Calculated properties

Q: What does r²SCAN ΔSCF on r²SCAN+rVV10 geometries give for an F atom (bonded to C, and to Hf of the surface) of intact adsorbed hexafluoroacetylacetone (enol) on bare monoclinic HfO2(001) (coverage 0.95 per nm²) (remark: its lab check passed, but had no case like this; the surface is metastable, as it has a lower form; at best metastable, as a reacted form is lower; a bond of the surface opens)?
A: The core-level F 1s binding energy (from the vacuum level of the adsorbate-free surface, calibrated to one measured line) is 693.93 eV.

Task: estimate the r²SCAN ΔSCF on r²SCAN+rVV10 geometries result for an F atom (in C4F5; bonded to C; F-C 1.29 Å; one of 3 alike) of reacted octafluorocyclobutane (split into C4F5 (on N and Si) and 3 × F (on Si)) on bare β-Si3N4(0001) (coverage 0.67 per nm²) (remark: its lab check passed, but had no case like this; the surface is metastable, as it has a lower form; other products may be lower).
Answer: core-level F 1s binding energy (from the vacuum level of the adsorbate-free surface, calibrated to one measured line) 694.00 eV

Q: What does PBEsol ΔSCF on r²SCAN+rVV10 geometries give for an F atom (in F4W; bonded to W, and to Al of the surface; one of 2 alike) of the adsorbed product of the step WF5* → WF4* + F* (earlier: WF6 dissociates at its bond to F) on bare, unpassivated (0001) surface of the α polymorph of Al2O3 (adsorption density 0.73 nm⁻²) (remark: its lab check passed, but had no case like this; the product may have lower forms)?
A: The core-level F 1s binding energy (from the vacuum level of the adsorbate-free surface, calibrated to one measured line) is 691.67 eV.

Q: What does r²SCAN ΔSCF on r²SCAN+rVV10 geometries give for an F atom (bonded to Mo; F-Mo 1.83 Å; one of 2 alike) of intact adsorbed MoF6 on clean wz-ZnO(10-10) surface (adsorption density 0.75 nm⁻²) (remark: its lab check passed, but had no case like this; at best metastable, as a reacted form is lower; a bond of the surface opens; less sure, as electrons probably drifted into a level that the hole pulls down)?
A: The core-level F 1s binding energy (from the vacuum level of the adsorbate-free surface, calibrated to one measured line) is 690.11 eV.

Q: What does PBEsol ΔSCF on r²SCAN+rVV10 geometries give for an F atom (bonded to C; F-C 1.36 Å) of intact adsorbed hexafluorobutadiene on clean monoclinic ZrO2(-111) slab (adsorption density 0.75 nm⁻²) (remark: its lab check passed, but had no case like this; at best metastable, as a reacted form is lower)?
A: The core-level F 1s binding energy (from the vacuum level of the adsorbate-free surface, calibrated to one measured line) is 691.75 eV.